First-principles data

* Hf2Ta2N3 in I4/mmm: GGA-PBEsol V/N 12.2 Å³/atom
* rhombohedral Y6BeI12 in R-3: GGA-PBEsol total magnetic moment per atom 0.00 μB/atom
* tetragonal Cs4CaP in P4/nmm: r²SCAN (remark: the magnetic order is undecided) total magnetic moment per atom 0.07 μB/atom
* tetragonal K2ZnV2O7 in P-421m, temperature: 300: Boltzmann equation in PET-MAD, on a structure that the potential relaxed and DFT didn't wave-like tunneling fraction of κL at room temperature from the Boltzmann transport equation with a machine learning potential 44.10 %, relative contribution of four-phonon processes to the scattering of heat-carrying modes at room temperature, from the Boltzmann transport equation with a machine-learned potential 18.9 %, phonon mean free path at 50% cumulative lattice thermal conductivity at room temperature (BTE, machine-learning potential) 4.6 nm, κL along a at room temperature (MLIP, BTE) 1.00 W/m·K, BTE-calculated LTC along the b axis at room temperature using a machine-learning force field (MLFF) 1.00 W/m·K, lattice thermal conductivity κL in the c direction at room temperature from the phonon BTE with a machine learning interatomic potential 0.56 W/m·K